Task: estimate the DD-r2SCAN result for the Rh_Hf defect in ordered Hf₀.₅Zr₀.₅O₂ (Pc) (net spin 2 μB at charge +1 and 1 μB at charge 0) (remark: such values missed their lab check).
Answer: emission FWHM at 0 K for electron capture in charge state +1 0.50 eV